Computed values

bare (100) face of TiN, Si atom (bonded to 3 O and C, and to N of the surface) of intact adsorbed Si(nPr)(OMe)3, adsorption density 0.56 nm⁻²
functional: RPBE ΔSCF on r2SCAN+rVV10 geometries
remark: not checked against measurements; the hole is probably overscreened in this small cell
core-level Si 2p3/2 binding-energy shift (relative to Si bonded to 3 O and C in gaseous Si(nPr)(OMe)3, after adding the adsorbate-free surface's work function): -1.84 eV

adsorbate-free Cu(111), Si atom (in BrH2Si; bonded to 2 H and Br, and to 3 Cu of the surface) of reacted SiH2Br2 (split into BrH2Si (on Cu) and Br (on Cu)), adsorption density 1.14 nm⁻²
functional: PBEsol ΔSCF on r2SCAN+rVV10 geometries
remark: not checked against measurements; other products may be lower
work-function-corrected Si 2p3/2 BE shift (adsorbate-free surface Φ added) relative to Si coordinated by 2 H and 2 Br in gas-phase SiH2Br2: -3.24 eV